* HgSnPo (P4/nmm): r2SCAN+rVV10 N(E_F) with SOC 0.13 per eV per atom
* Br2EuH6N2 (C2/m): r2SCAN+rVV10 electron effective mass 0.40 m₀